Calculated properties

HfCrP (space group P-62m) | r2SCAN+rVV10 | average volume per atom 14 A^3/atom